Computed values

Task: estimate the HSE result for O interstitial near the SiO2/Si3N4 interface (1.9 Å into the amorphous SiO2 from interface 1, bonded to 2 Si at charge +2, bonded to 2 Si at charge -2) (remark: one site in one model; shallow levels aren't counted; includes a wider rearrangement of the stack; the defect moves or rebonds away from this site).
Answer: stable charge state at the VBM of amorphous Si3N4 2 e and equilibrium charge state at EF = EC in a-Si3N4 -2 e